| Crystal | Space group | System | Method | Remark | Energy relative to the FM-initialized state [meV per Cr atom] |
|---|---|---|---|---|---|
| CrSBr (chromium thiobromide) | Pmmn | no spin | LDA | doubtful: it includes the strain energy of another functional's geometry | 619.6 |
| O3-potassium chromium disulfide | - | no spin | WC | doubtful: it includes the strain energy of another functional's geometry | 1301 |